Q: What does r2SCAN+rVV10 give for the (010) SnCa₂S₄ surface (Pbam, No. 55)?
A: The surface energy per unit area is 0.72 J m⁻².